First-principles data

BaBe₂N₂ in No. 140 | r²SCAN shifted to the HSE06 gap | long-wavelength refractive index 2.19 | clamped-ion dielectric permittivity ε(∞) 4.78 | n at 589 nm 2.29 | long-wavelength birefringence 0.112 | birefringence Δn at 589 nm 0.119 | threshold energy for direct absorption of 1 per micrometer 3.10 eV
Rb₂KAt₃ in No. 164 | r²SCAN+rVV10 shifted to the HSE06 gap | long-wavelength refractive index 1.79 | clamped-ion dielectric permittivity ε(∞) 3.22 | n at 589 nm 1.85 | long-wavelength birefringence 0.001 | birefringence Δn at 589 nm 0.001 | Abbe number 20
C₆H₁₀NNaO₉S in No. 2 | r²SCAN+rVV10 | avg. Bader charge (Na) 0.90 e | avg. Bader charge (C) 0.14 e | avg. Bader charge (O) -1.14 e | avg. Bader charge (N) 0.31 e | avg. Bader charge (H) 0.48 e | avg. Bader charge (S) 3.41 e
TbPtAl in No. 62 | r²SCAN | unscreened Drude plasma frequency ħω_p 3.53 eV | lowest bare plasma energy over all polarisations 2.82 eV | energy of the lowest-lying plasmon 15.17 eV | negative of the ratio of the real to the imaginary part of the permittivity at 633 nm 0.22 | αs (opaque sample) 41 % | visible light transmission (VLT) through a 10 nm film 31 %
RbTlCoBr₄ in No. 11 | r²SCAN+U+rVV10 | density-of-states mass of conduction electrons 6.9 m₀ | CB effective density of states at 300 K 4.6e+20 per cm³ | energy of the next same-spin conduction band above the lowest conduction band 0.00 eV | hole effective mass mp* 7.7 m₀ | hole DOS mass mdh 9.5 m₀ | effective density of states in the valence band at 300 K 7.4e+20 per cm³
K₃Y₂CrSe₆ in No. 12 | r²SCAN+rVV10 | Curie point Tc 7.3 K | mean-field transition temperature TMF 15 K | Weiss temperature 15 K | magnon bandwidth 3.9 meV
La₅Ge₃ in No. 193 | r²SCAN | PDOS(EF) of lanthanum 5d orbitals per eV per atom of La 0.82 | PDOS(EF) of lanthanum 4f orbitals per eV per atom of La 0.071 | PDOS(EF) of germanium 4s orbitals per eV per atom of Ge 0.009 | PDOS(EF) of germanium 4p orbitals per eV per atom of Ge 0.16
SrCdMnF₆ in No. 102 | HSE06 | maximum magnitude of the atomic-sphere moment μ(Mn) 4.29 μB
Ba₃AgPuS₆ in No. 167 | r²SCAN+rVV10 | magnetic moment per atom 0.00 μB per atom
K₂TlPuCl₆ in No. 14 | r²SCAN+U | plutonium 5f occupation number per atom 5.2 | VBM-referenced center of mass of the occupied Pu 5f partial DOS -0.53 eV | chlorine 3p occupation number per atom 5.5 | VBM-referenced center of mass of the occupied Cl 3p partial DOS -2.67 eV
Ba₂YF₇ in No. 15 | r²SCAN | avg. Bader charge (Ba) 1.72 e | avg. Bader charge (Y) 2.42 e | avg. Bader charge (F) -0.84 e
BaMg₂IrZn in No. 123 | r²SCAN | minimum Ir–Zn interatomic distance 2.50 angstrom | minimum Mg–Ir interatomic distance 2.52 angstrom | minimum Ba–Mg interatomic distance 3.55 angstrom
Pd₂PbBi in No. 8 | r²SCAN | ρλ along the worst axis 27.0 ×10⁻¹⁶ Ω m²
FePd₂Au in No. 123 | r²SCAN | minimum Fe–Pd interatomic distance 2.60 angstrom | minimum Pd–Au interatomic distance 2.86 angstrom
CsK₂ZrBr₈ in No. 10 | r²SCAN+rVV10 | minimum Zr–Br interatomic distance 2.62 angstrom | dNN(Br–Br) 3.01 angstrom | minimum K–Br interatomic distance 3.16 angstrom | minimum Cs–Br interatomic distance 3.69 angstrom
Ti2Cu4GaAl in P4/mmm | r²SCAN | D(EF) 0.39 per eV per atom
ordered Mg₀.₅Cd₀.₅S in No. 166 | r²SCAN shifted to the HSE06 gap | calculated optical absorption onset relative to Eg 1.32 eV | threshold energy for direct absorption of 10 per micrometer 4.37 eV | direct contribution to the absorption coefficient at 589 nm 0.00 per μm | ideal solar cell efficiency η (thickness L = 0.5 μm, direct absorption) 0.8 %
Ta₂NiGe in No. 11 | r²SCAN | avg. Bader charge (Ta) 1.12 e | avg. Bader charge (Ni) -1.13 e | avg. Bader charge (Ge) -1.11 e
NiCu₃ in No. 10 | r²SCAN | volume per atom 11.2 Å^3/atom
TaNiB₂ in No. 62 | r²SCAN | tantalum electric field gradient (Vzz) -8.10 ×10²¹ V/m² | electric field gradient asymmetry η at the tantalum nucleus 0.56 | magnitude of CQ(Ta) 621 MHz | highest-frequency Ta NQR line 129 MHz | nickel electric field gradient (Vzz) 2.46 ×10²¹ V/m² | electric field gradient asymmetry η at the nickel nucleus 0.90
RhPdB in No. 43 | r²SCAN | volume per atom 12.1 Å^3/atom
C₁₀H₁₄O₂ in No. 14 | r²SCAN+rVV10 | avg. Bader charge (C) 0.18 e | avg. Bader charge (H) 0.04 e | avg. Bader charge (O) -1.17 e
Li10Se4S in R-3m | r²SCAN | energy above the hull (EAH) 4 meV per atom | crystal binding energy relative to isolated atoms 3.36 eV/atom | density 2.66 g/cc
Ni₂Pd₁₃ in No. 2 | r²SCAN | saturation magnetic polarisation Js 0.36 T | spin polarization P at the Fermi energy -72 %
ZrAu6Al2 in P-3m1 | r²SCAN | minimum Au–Al interatomic distance 2.54 angstrom | minimum Zr–Au interatomic distance 2.92 angstrom
NaFeP2O7 in P21/c | r²SCAN+U shifted to the HSE06 gap | threshold energy for direct absorption of 1 per micrometer 4.12 eV | calculated optical absorption onset relative to Eg 0.02 eV | threshold energy for direct absorption of 10 per micrometer 4.25 eV | direct contribution to the absorption coefficient at 589 nm 0.00 per μm | ideal solar cell efficiency η (thickness L = 0.5 μm, direct absorption) 0.0 %
Cu(AsF₆)F in No. 74 | r²SCAN | copper electric field gradient (Vzz) 22.3 ×10²¹ V/m² | electric field gradient asymmetry η at the copper nucleus 0.05 | magnitude of CQ(Cu) 119 MHz | highest-frequency Cu NQR line 59.4 MHz | arsenic electric field gradient (Vzz) -8.82 ×10²¹ V/m² | electric field gradient asymmetry η at the arsenic nucleus 0.12
Ba₄CaIr₃O₁₂ in No. 12 | HSE06 | calculated Eg^dir 0.57 eV
PbVF₆ in No. 2 | r²SCAN+U | μ_V 0.78 μB
La₃Y₁₃O₂₄ in No. 1 | r²SCAN | average Bader volume per La atom 19.3 Å^3 | average Bader volume per Y atom 13.1 Å^3 | average Bader volume per O atom 16.4 Å^3
Y₃Pd₇ in No. 12 | r²SCAN | avg. Bader charge (Y) 1.70 e | avg. Bader charge (Pd) -0.73 e
CaFeNb₂N₄ in No. 63 | r²SCAN | calculated band gap 0.00 eV